DFT results

1. YCu3Zn2 in Cmmm: PBEsol longitudinal sound velocity v_l (polycrystalline) 4.900 km s⁻¹, S-wave velocity of the polycrystalline material 2.599 km s⁻¹, Debye temperature from elastic constants 350.7 K
2. TiCuAg in P63/mmc: PBEsol longitudinal sound velocity v_l (polycrystalline) 5.048 km s⁻¹, S-wave velocity of the polycrystalline material 2.514 km s⁻¹, Debye temperature from elastic constants 343.9 K
3. MgLa3O in Pm-3m: PET-OMAD-S (machine-learned potential) longitudinal sound velocity v_l (polycrystalline) 3.638 km s⁻¹, S-wave velocity of the polycrystalline material 1.706 km s⁻¹, Debye temperature from elastic constants 192.0 K
4. Sr2Ru4GaGeAs2 in Amm2: PBEsol (remark: doubtful: it relaxed to a cell whose proportions differ from the given one's by over 8%) longitudinal sound velocity v_l (polycrystalline) 4.682 km s⁻¹, S-wave velocity of the polycrystalline material 2.719 km s⁻¹, Debye temperature from elastic constants 338.3 K
5. Cd6ZrO8 in Fm-3m: MACE-MPA-0 (machine-learned potential) longitudinal sound velocity v_l (polycrystalline) 4.917 km s⁻¹, S-wave velocity of the polycrystalline material 2.467 km s⁻¹, Debye temperature from elastic constants 337.8 K
6. MgCdZn4Se4STe in P1: PBEsol longitudinal sound velocity v_l (polycrystalline) 4.180 km s⁻¹, S-wave velocity of the polycrystalline material 2.097 km s⁻¹, Debye temperature from elastic constants 242.1 K
7. Be3HgS2Se2 in Fmm2: PBEsol longitudinal sound velocity v_l (polycrystalline) 5.035 km s⁻¹, S-wave velocity of the polycrystalline material 2.793 km s⁻¹, Debye temperature from elastic constants 354.4 K
8. Ta3Ag2Au in C2/m: PBEsol longitudinal sound velocity v_l (polycrystalline) 4.228 km s⁻¹, S-wave velocity of the polycrystalline material 2.046 km s⁻¹, Debye temperature from elastic constants 266.8 K
9. Y6Zn3Al2Ga in Immm: PBEsol longitudinal sound velocity v_l (polycrystalline) 4.865 km s⁻¹, S-wave velocity of the polycrystalline material 2.820 km s⁻¹, Debye temperature from elastic constants 331.5 K
10. CaLaPdAg in F-43m: MACE-MPA-0 (machine-learned potential) longitudinal sound velocity v_l (polycrystalline) 3.303 km s⁻¹, S-wave velocity of the polycrystalline material 1.599 km s⁻¹, Debye temperature from elastic constants 182.2 K
11. ordered Sr1.5Ca0.5SnO4 in Pm: PBEsol longitudinal sound velocity v_l (polycrystalline) 5.842 km s⁻¹, S-wave velocity of the polycrystalline material 3.173 km s⁻¹, Debye temperature from elastic constants 435.0 K
12. Ni3N in P-6m2: PBEsol longitudinal sound velocity v_l (polycrystalline) 6.331 km s⁻¹, S-wave velocity of the polycrystalline material 3.197 km s⁻¹, Debye temperature from elastic constants 505.7 K